{"compound": "o-hafnium oxide", "space_group": "No. 29", "system": "substitutional Ti impurity at the Hf site (Ti_{Hf}), net spin 1 μB at charge +1 and 0 μB at charge 0", "method": "r²SCAN", "remark": "the same atoms are lower as another defect; one charge would lose its carrier to a band; from an extrapolated curve; such barriers missed their lab check, and real ones can be far lower", "classical capture barrier from the configuration-coordinate curves (hole capture at charge 0) [eV]": 0.29, "Marcus capture barrier (hole capture at charge 0) [eV]": 0.30}
{"compound": "beta-silicon nitride", "system": "substitutional Se impurity at the N site (Se_{N}), on the N site with 3 Si neighbours at a mean 1.73 Å, net spin 1 μB at charge 0 and 0 μB at charge -1", "method": "HSE06", "remark": "one charge is never the lowest (negative U); such barriers missed their lab check, and real ones can be far lower", "classical capture barrier from the configuration-coordinate curves (electron capture at charge 0) [eV]": 0.13, "Marcus capture barrier (electron capture at charge 0) [eV]": 0.15, "Marcus capture barrier (hole capture at charge -1) [eV]": 0.95}